First-principles data

- low-density amorphous InGaZnO₄ (5.24 g/cm³), In atom (bonded to 5 O; 3.91 Å from the defect) at an O vacancy (charge +2; the missing O was bonded to 1 Ga and 2 Zn; nearest metals Zn at 1.9 Å, Zn at 2.0 Å, Ga at 2.2 Å, Zn at 3.3 Å and Ga at 3.5 Å): LAK on r²SCAN geometries (remark: such values missed their lab check, which had only other elements; a learned potential made the glass) ¹¹⁵In C_Q 151 MHz